Calculated properties

At the PET-OMat-S (machine-learned potential) level, CoHfRuTi [P4mm] shows a formation energy from the elements of -0.5 eV atom⁻¹.

At the MACE-MPA-0 (machine-learned potential) level, AgC₂CuN₂O₂ [P1̄] (P1̄ configuration, 0% heteroatomic pairs) (remark: doubtful: it includes the strain energy of another functional's geometry) shows a formation energy from the elements of 0.3 eV atom⁻¹.

At the r²SCAN level, YO3 [Cmcm] shows a formation energy from the elements of -2.3 eV atom⁻¹.

At the r²SCAN level, CNaO₅Pu [P6₃/mmc] shows a formation energy from the elements of -2.4 eV atom⁻¹.

According to rSCAN, C₇Ge₅ [Cm] (remark: doubtful: it includes the strain energy of another functional's geometry) has a formation energy from the elements of 1.0 eV atom⁻¹.

At the WC level, Co₃InSc₂ [P6₃/mmc] (remark: doubtful: it includes the strain energy of another functional's geometry) shows a formation energy from the elements of -0.2 eV atom⁻¹.

According to HSE06, Mo₃Nb₄W₂ [P3̄m1] (remark: doubtful: it includes the strain energy of another functional's geometry) has a formation energy from the elements of -0.1 eV atom⁻¹.

According to SCAN, MgHgS2 [Pmc21] (remark: doubtful: it includes the strain energy of another functional's geometry) has a formation energy from the elements of -0.9 eV atom⁻¹.

At the RPA@r2SCAN level, Na₂S₂Sr [P3̄m1] shows a formation energy from the elements of -1.8 eV atom⁻¹.

According to optPBE-vdW, Ta3Co2Mo4 [P-3m1] (remark: doubtful: it includes the strain energy of another functional's geometry) has a formation energy from the elements of 0.1 eV atom⁻¹.

According to rVV10, C24H20ClNO2S2 [P-1] has a formation energy from the elements of -0.1 eV atom⁻¹.

According to r²SCAN, CuO₃Os [R3̄] (remark: doubtful: it includes the strain energy of another functional's geometry) has a formation energy from the elements of -0.8 eV atom⁻¹.